| Compound | Symmetry | Method | Remark | ΔE_mix vs. I4/mmm Au3SnSb2 and I4/mmm Au3SnBi2 [meV/atom] |
|---|---|---|---|---|
| Au3SnBiSb | Cmcm | DFT-r2SCAN | doubtful: the cell and its end members may not have kept one structure | 4.201 |